Simulation summary

* Y₂Ga₆Al [P3̄m1, #164]: DFT-r2SCAN electron phonon coupling lambda 0.43, three lowest branches share of lambda 26 %, superconducting temperature 0.38 K, superconducting temperature anisotropic 0.39 K, superconducting temperature by McMillan's formula 0.46 K, superconducting temperature by Allen and Dynes formula 0.46 K
* Sc3Ru2Pd [P4/mmm]: DFT-r2SCAN electron phonon coupling lambda 0.16, three lowest branches share of lambda 23 %, superconducting temperature 0.00 K, superconducting temperature anisotropic 0.00 K, Sommerfeld coefficient with phonon enhancement 6.1 mJ/(K² mol of formula units), states of both spins at Fermi level 0.37 per eV per atom
* La₂Ir₂Cu [Immm, #71]: PBEsol+SOC electron phonon coupling lambda 0.62, three lowest branches share of lambda 49 %, superconducting temperature 1.6 K, superconducting temperature anisotropic 1.7 K, superconducting temperature by McMillan's formula 1.7 K, superconducting temperature by Allen and Dynes formula 1.8 K
* Nb₄GaC₂ [R3̄m, #166]: DFT-r2SCAN electron phonon coupling lambda 0.46, three lowest branches share of lambda 27 %, superconducting temperature 0.91 K, superconducting temperature anisotropic 1.0 K, superconducting temperature by McMillan's formula 1.1 K, superconducting temperature by Allen and Dynes formula 1.1 K